First-principles data

crystal  symmetry  system  functional  result
trigonal Hf4ZrS6Se4  P3m1  pressurized to 0.5 GPa  rev-vdW-DF2  calculated E_g 0.42 eV
Ca4PbBi2O2  Pmm2  -  HSE06 hybrid DFT  calculated E_g (direct) 1.501 eV